DFT results

| Crystal | Symmetry | System | Theory | Result |
|---|---|---|---|---|
| BeZnSeTe | P3m1 | +1.5% biaxial strain in the (0001) plane, other dimensions held | PET-OMat-S (machine-learned potential) | energy relative to the unstrained cell 4.260 meV/atom; mean in-plane stress, positive in tension 1.893 GPa |
| trigonal Mo3Si5C8 | P3m1 | under biaxial strain of +1.5% in the (0001) plane, other dimensions fixed | PET-MAD-S 1.6 (machine-learned potential) | energy relative to the unstrained cell 7.681 meV/atom; mean in-plane stress, positive in tension 7.092 GPa |
| tetragonal ordered Hf0.25Zr0.5Ti0.25O2 | I-4 | (110) in-plane biaxial strain of +0.5% | PBE | energy relative to the unstrained cell 0.120 meV/atom; mean in-plane stress, positive in tension 0.437 GPa |
| rhombohedral ordered Na0.75Li0.25Cl0.75I0.25 | R3m | under biaxial strain of +2% in the (0001) plane, other dimensions fixed | LDA | energy relative to the unstrained cell 3.576 meV/atom; mean in-plane stress, positive in tension 1.249 GPa |
| orthorhombic CuTaS3 | Pnma | (001) in-plane biaxial strain of +0.5% | r²SCAN | energy relative to the unstrained cell 0.444 meV/atom; mean in-plane stress, positive in tension 0.598 GPa |
| rhombohedral ordered Mg0.5Zn0.5SnO3 | R3 | (11-20) in-plane biaxial strain of +1% | PBE | energy relative to the unstrained cell 1.504 meV/atom; mean in-plane stress, positive in tension 2.247 GPa |
| BiCu3S3 | R-3 | +1.6% biaxial strain in the (0001) plane | PET-OMAD-S+D3(BJ) (machine-learned potential) | energy relative to the unstrained cell 3.514 meV/atom; mean in-plane stress, positive in tension 2.032 GPa |
| orthorhombic ordered Hf0.75Zr0.25O2 | Amm2 | -1% axial strain in the [001] direction | PBE | energy relative to the unstrained cell 1.085 meV/atom; uniaxial stress, positive in tension -2.750 GPa |
| trigonal Sn2GeTe3 | P-3m1 | +2.4% axial strain in the [1-100] direction | PBEsol | energy relative to the unstrained cell 1.530 meV/atom; uniaxial stress, positive in tension 0.830 GPa |
| trigonal W2MoS6 | P3m1 | (0001) in-plane biaxial strain of +1.5% | LDA | energy relative to the unstrained cell 6.801 meV/atom; mean in-plane stress, positive in tension 4.409 GPa |
| PtSSe | - | nanosheet, in-plane ε_xx = ε_yy = +1.6% | rev-vdW-DF2 | energy relative to the unstrained cell 6.162 meV/atom; mean in-plane stress, positive in tension 1.560 N/m |
| NaNO2 | Imm2 | +1.6% uniaxial strain along [001], other dimensions held | PBEsol | energy relative to the unstrained cell 0.303 meV/atom; uniaxial stress, positive in tension 0.950 GPa |